First-principles data

Crystal & Symmetry & Functional & Result \\
\hline
Sr4MoO6 & C2/c & r2SCAN+U & electron effective mass along b 9.9 mₑ; electron mass 18° off the [10−1] direction 27 mₑ; [101]-direction electron mass 33 mₑ \\
Br2 Se2 Th1 & C2/m, No. 12 & r2SCAN + SOC & energy separation of the spin-split valence bands 0.00 meV; spin-splitting coefficient α_VB 0.00 eV Å; spin splitting Δ_CB 0.00 meV; conduction-band spin-splitting coefficient α 0.00 eV Å \\